First-principles data

formula  case  theory  surface deformation energy [eV]  interaction energy between the deformed adsorbate and the deformed surface [eV]  non-local van der Waals contribution to the adsorption energy [eV]  change in zero-point energy upon adsorption [eV]  maximum harmonic frequency of the adsorbate [cm^-1]
bromine adatom on silicon (111) whose top-layer atoms each carry one hydrogen atom  adsorbate density 0.87 nm^-2  r2SCAN+rVV10  1.78  -2.82  -0.14  0.02  338